Computed values

[HSE06] an N vacancy near the interface of SiO2 on GaN(1-100), 4.4 Å into the GaN from interface 2, at a site bonded to 4 Ga (remark: one site in one model; a metastable level; this method missed its lab check): +3/+2 trap level above the GaN valence band edge = 0.37 eV, conduction band minimum of GaN minus the (+3/+2) charge transition level = 2.84 eV, (+3/+2) charge transition level above the VBM of amorphous SiO2 = 1.64 eV, (+3/+2) charge transition level below the CBM of amorphous SiO2 = 5.83 eV, +2/+1 trap level above the GaN valence band edge = 0.33 eV, conduction band minimum of GaN minus the (+2/+1) charge transition level = 2.88 eV
[r²SCAN] H interstitial near where Al2O3 meets the (0001) face of GaN, 5.1 Å inside GaN from interface 2, where its N face (000-1) meets Al2O3, charge +1 geometry bonded to 1 N, charge -1 geometry bonded to 3 Ga (remark: one site in one model; one charge is only metastable; the same calculation in HSE06 missed its lab check): +1/0 trap level above the GaN valence band edge = 3.09 eV
[TASK] interstitial H atom near the interface of Al0.25Ga0.75N strained in-plane to GaN(0001), 2.7 Å into the GaN from interface 1, the Ga face, (0001), of GaN against Al0.25Ga0.75N, bonded to 1 Ga + 1 N at charge +1, bonded to 3 Ga at charge -1 (remark: one site in one model; one charge is only metastable; the same calculation in HSE06 missed its lab check): +1/0 trap level above the GaN valence band edge = 3.37 eV
[r²SCAN] H_i at the Si3N4/GaN interface for both polarities of GaN, Si3N4 side of interface 2 between N-polar GaN(000-1) and amorphous Si3N4, depth 0.9 Å, coordinated by 1 N in the +1 charge state and 1 Si in the -1 state (remark: one site in one model; one charge is only metastable; the same calculation in HSE06 missed its lab check): +1/0 trap level above the GaN valence band edge = 4.20 eV, +1/-1 trap level above the GaN valence band edge = 2.49 eV